First-principles data

compound & case & theory & remark & result \\
\hline
the gas-phase reaction HfCl3(Me-amd) → HfCl2(Me-amd) + Cl & Me-amd: N,N'-dimethylacetamidinato & r2SCAN-D4//PBE0-D3(BJ) & not checked against measurements & bond dissociation enthalpy at 298 K 499.0 kJ/mol \\
gas-phase reaction BCl3(NH3) → BCl3 + NH3 & - & ωB97M(2)//PBE0-D3(BJ) & this method missed its lab check & bond dissociation enthalpy at 298 K 100.8 kJ/mol \\
gas-phase reaction InCl(NH2)2 → InCl(NH2) + NH2 & - & CCSD(T)//PBE0-D3(BJ) & not checked against measurements & bond dissociation enthalpy at 298 K 295.5 kJ/mol \\
gas-phase reaction TiEt(OMe)3 → Ti(OMe)3 + Et & - & ωB97M-V//PBE0-D3(BJ) & - & bond dissociation enthalpy at 298 K 211.8 kJ/mol; Gibbs energy of reaction at 298 K and 1 bar 148 kJ/mol; Gibbs energy of reaction at 500 K and 1 bar 104 kJ/mol; Gibbs energy of reaction at 700 K and 1 bar 59 kJ/mol \\